DFT results

Compound	Symmetry	Case	Method	Result
orthorhombic Ag$_{3}$In$_{3}$SnSb	Pmm2, orthorhombic	-	GGA-PBEsol	distance from Ag to its farthest first-shell neighbor 3.153 Å
Hg2STe	P3m1	-	SCAN	formation enthalpy -0.12 eV atom⁻¹
tetragonal Sr$_{2}$TiSnO$_{6}$	I4/m, tetragonal	uniaxial [110] strain of +2%	GGA-PBE	volume per atom 13.1 A^3/atom
cubic Fe$_{7}$Co	Im$\bar{3}$m, cubic	under biaxial strain of +1.2% in the (001) plane	GGA-PBEsol	volume per atom 11.1 A^3/atom